DFT results

HSE06 run on hexagonal boron nitride, nearest-neighbor B_N–Al_B pair, S = 1/2 center of roughly Cs symmetry in charge state +1, lattice constants from experiment finished: net spin on all the Al atoms = 0.13 electrons, net spin on all the B atoms = 0.58 electrons, net spin on all the N atoms = 0.29 electrons
optB88-vdW//rev-vdW-DF2 run on Ru(CH2CHCHCH2)(PhEt) adsorbed on Ru(10-15) precovered with 5.9 O per nm², 1.69 nm² cell, PhEt: ethylbenzene (remark: the same calculation in rev-vdW-DF2 missed its lab check on clean surfaces; the layer rearranges into a higher form than its reference, and a lower one may exist; the search may have missed a lower arrangement of the layer) finished: adsorption energy (negative if bound) = -2.97 eV, change in adsorption energy from the clean surface (positive if weaker) = 1.47 eV
r2SCAN run on amorphous In-Ga oxide (In:Ga = 1:5), H atom (neighbours Ga at 1.55 Å (which has 3 O); nearest O at 2.62 and 2.77 Å) at interstitial H (charge -1; as H on metal; nearest metals Ga at 1.6 Å, Ga at 2.9 Å, In at 3.4 Å, In at 3.4 Å and Ga at 3.5 Å) (remark: such values missed their lab check, which had only other elements; a learned potential made the glass; usually not the lowest form at this charge) finished: quadrupole coupling C_Q of ²H = 0.078 MHz, field-gradient asymmetry η = 0.01
ωB97M-V//ωB97X-D3(BJ) run on gas-phase reaction MoCp2 + SiH(OSiH3)3 → MoH(Si(OSiH3)3)Cp2, second reactant: a molecular model of a hydride; surface modeled: silica (remark: not checked against measurements; spin-contaminated) finished: activation enthalpy at 298 K (from separated reactants, singlet path) = 16.4 kJ/mol
RPBE//rev-vdW-DF2 run on the reaction SiHCl3* → SiCl3* + H* on Si-terminated NbSi2(10-12) precovered with 5.2 I per nm², 1.53 nm² cell finished: energy of the transition state relative to the gas-phase reactant = 1.67 eV
HSE06 on r2SCAN geometries run on amorphous 2:1:3 indium-gallium-zinc oxide, Zn atom (bonded to 4 O; 3.94 Å from the defect) at an O vacancy (charge 0; the missing O was bonded to 3 In; nearest metals In at 1.9 Å, In at 2.0 Å, In at 2.6 Å, Ga at 2.7 Å and Ga at 3.2 Å) (remark: such values missed their lab check; a learned potential made the glass) finished: quadrupole coupling C_Q of ⁶⁷Zn = 12.3 MHz
rev-vdW-DF2//r2SCAN+rVV10 run on amorphous SiO2 with 4.1 F per nm², etch step (*O)SiF3 + ClF3(g) → *OClF2 + SiF4(g) (ClF3 breaking the last Si-O back bond; once the site has reacted with 2 HF), at the Si that starts bonded to F at 1.56, F at 1.57, F at 1.57 and O at 1.60 Å, whose 1.60 Å bond breaks, 1.45 nm² cell (remark: not checked against measurements; a better way to the gas may need less; one patch of a glass that a learned potential made; one site of one small amorphous model; the surface is metastable, as it has a lower form) finished: desorption energy of the gaseous product = 0.32 eV
r2SCAN run on ZrO₂ (zirconia) (space group #14), monoclinic baddeleyite phase, a < b < c, β = 99°, sheared on the (110) plane in the [001] direction, other stresses relaxed to zero finished: strain energy (at 1.4% shear strain) = 0.6 meV/atom, strain energy (at 3.5% shear strain) = 3.6 meV/atom, strain energy (at 7% shear strain) = 14.4 meV/atom, strain energy (at 8.8% shear strain) = 22.4 meV/atom, strain energy (at 10.5% shear strain) = 32.1 meV/atom, strain energy (at 12.2% shear strain) = 43.3 meV/atom
HSE06 run on cubic Y2O3 (space group Ia-3), Hf on Y's site next to interstitial H, charge -1, spin 1/2, on the Y site with 6 O at a mean 2.28 Å, about C1 symmetry, nucleus: Y with 6 O at 2.24 to 2.39 Å, 3.81 Å from the atom with the most spin finished: net spin on the atom (in its Voronoi cell) = 0.131 electrons, net s spin on the atom (in its PAW sphere) = 0.005 electrons, net p spin on the atom (in its PAW sphere) = 0.020 electrons, net d spin on the atom (in its PAW sphere) = 0.060 electrons, net f spin on the atom (in its PAW sphere) = 0.004 electrons
LDA on r2SCAN+rVV10 geometries run on shorted FeCAP made of (001)-oriented Pca21 Hf₀.₅Zr₀.₅O₂ and (111)-oriented, titanium-terminated TiN electrodes, 8 cation planes thick, ordered alloy, rock-salt TiN strained to fit the film, abrupt single-domain model, polarization counted from cubic fluorite, with 1/2 O removed for each outermost cation at its top interface (remark: not checked against measurements; such voltages were far off in lab checks, mostly with the wrong sign) finished: built-in voltage (top electron barrier minus bottom, at zero displacement field) = 0.07 V
HSE06 run on diamond cubic Si (space group Fd-3m), Au on Si's site next to interstitial Cr, charge 0, spin 3/2, about C3v symmetry, nucleus: Si with 4 Si at 2.36 to 2.42 Å and 1 Cr at 2.75 Å, 2.75 Å from the atom with the most spin, mean of 3 alike (remark: may be spin-contaminated; sensitive to the k-mesh; the isotropic part lacks core polarization) finished: principal ²⁹Si hyperfine value (smallest in size) = -0.57 MHz, principal ²⁹Si hyperfine value (middle in size) = 4.48 MHz, principal ²⁹Si hyperfine value (largest in size) = 5.70 MHz
HSE06 on r2SCAN+rVV10 geometries run on wurtzite GaN co-doped with Zn (8.33% of cation sites) and Zr (8.33% of cation sites), (0001) film, +2% biaxial strain, one Ga₄₀Zn₄Zr₄N₄₈ SQS, lowest-barrier unconstrained switching path found, 48 f.u. (remark: not checked against measurements) finished: switching barrier = 89.5 meV per formula unit